According to scalar-relativistic MP2, an isolated neutral Si–Au atom pair (lowest electronic state found, head-on collision, vs. center-of-mass energy) (remark: not checked against measurements) has a minimum internuclear distance at a collision energy of 1000 eV of 0.578 Å.
At the scalar-relativistic ωB97M-V level, an isolated pair of neutral Be and Ni atoms (lowest electronic state found, head-on collision, by centre-of-mass energy) (remark: not checked against measurements) shows a minimum internuclear distance at a collision energy of 1000 eV of 0.2917 Å and a minimum internuclear distance at a collision energy of 3000 eV of 0.177 Å.
At the scalar-relativistic PBE0 level, an isolated neutral Ar–W atom pair (lowest electronic state found, head-on collision, vs. center-of-mass energy) (remark: not checked against measurements) shows a minimum internuclear distance at a collision energy of 300 eV of 0.836 Å, a minimum internuclear distance at a collision energy of 1000 eV of 0.598 Å and a minimum internuclear distance at a collision energy of 3000 eV of 0.4239 Å.
At the scalar-relativistic LDA level, an isolated neutral Se–Hg atom pair (lowest electronic state found, head-on collision, vs. center-of-mass energy) (remark: not checked against measurements) shows a minimum internuclear distance at a collision energy of 1 eV of 1.923 Å, a minimum internuclear distance at a collision energy of 3 eV of 1.823 Å, a minimum internuclear distance at a collision energy of 10 eV of 1.642 Å, a minimum internuclear distance at a collision energy of 30 eV of 1.428 Å, a minimum internuclear distance at a collision energy of 100 eV of 1.169 Å and a minimum internuclear distance at a collision energy of 300 eV of 0.938 Å.
According to scalar-relativistic LDA, an isolated pair of neutral S and Te atoms (lowest electronic state found, head-on collision, by centre-of-mass energy) (remark: not checked against measurements) has a minimum internuclear distance at a collision energy of 1000 eV of 0.578 Å.
At the scalar-relativistic Hartree-Fock level, an isolated neutral Cd–Os atom pair (lowest electronic state found, head-on collision, vs. center-of-mass energy) (remark: not checked against measurements) shows a minimum internuclear distance at a collision energy of 300 eV of 0.982 Å, a minimum internuclear distance at a collision energy of 1000 eV of 0.742 Å and a minimum internuclear distance at a collision energy of 3000 eV of 0.546 Å.
At the scalar-relativistic LDA level, an isolated neutral Fe–Ba atom pair (lowest electronic state found, head-on collision, vs. center-of-mass energy) (remark: not checked against measurements) shows a minimum internuclear distance at a collision energy of 1 eV of 1.706 Å, a minimum internuclear distance at a collision energy of 3 eV of 1.632 Å, a minimum internuclear distance at a collision energy of 10 eV of 1.486 Å, a minimum internuclear distance at a collision energy of 30 eV of 1.301 Å, a minimum internuclear distance at a collision energy of 100 eV of 1.066 Å and a minimum internuclear distance at a collision energy of 300 eV of 0.853 Å.
According to scalar-relativistic r²SCAN, an isolated neutral Li–Ag atom pair (lowest electronic state found, head-on collision, vs. center-of-mass energy) (remark: not checked against measurements) has a minimum internuclear distance at a collision energy of 1 eV of 1.578 Å, a minimum internuclear distance at a collision energy of 3 eV of 1.442 Å, a minimum internuclear distance at a collision energy of 10 eV of 1.212 Å, a minimum internuclear distance at a collision energy of 30 eV of 0.978 Å, a minimum internuclear distance at a collision energy of 100 eV of 0.721 Å and a minimum internuclear distance at a collision energy of 300 eV of 0.506 Å.
At the scalar-relativistic ωB97M-V level, an isolated neutral Mn–Pt atom pair (lowest electronic state found, head-on collision, vs. center-of-mass energy) (remark: not checked against measurements; lacks spin-orbit coupling, which matters here) shows a minimum internuclear distance at a collision energy of 1 eV of 1.798 Å, a minimum internuclear distance at a collision energy of 3 eV of 1.712 Å, a minimum internuclear distance at a collision energy of 10 eV of 1.544 Å, a minimum internuclear distance at a collision energy of 30 eV of 1.326 Å and a minimum internuclear distance at a collision energy of 100 eV of 1.078 Å.
According to scalar-relativistic ωB97M-V, an isolated neutral B–Sc atom pair (lowest electronic state found, head-on collision, vs. center-of-mass energy) (remark: not checked against measurements) has a minimum internuclear distance at a collision energy of 1 eV of 1.526 Å, a minimum internuclear distance at a collision energy of 3 eV of 1.372 Å, a minimum internuclear distance at a collision energy of 10 eV of 1.134 Å, a minimum internuclear distance at a collision energy of 30 eV of 0.926 Å, a minimum internuclear distance at a collision energy of 100 eV of 0.707 Å and a minimum internuclear distance at a collision energy of 300 eV of 0.4943 Å.
At the scalar-relativistic Hartree-Fock level, an isolated neutral Cl–Zr atom pair (lowest electronic state found, head-on collision, vs. center-of-mass energy) (remark: not checked against measurements) shows a minimum internuclear distance at a collision energy of 1000 eV of 0.541 Å and a minimum internuclear distance at a collision energy of 3000 eV of 0.3692 Å.
According to scalar-relativistic ωB97M-V, an isolated pair of neutral Rb and Sr atoms (lowest electronic state found, head-on collision, by centre-of-mass energy) (remark: not checked against measurements) has a minimum internuclear distance at a collision energy of 1000 eV of 0.633 Å and a minimum internuclear distance at a collision energy of 3000 eV of 0.4513 Å.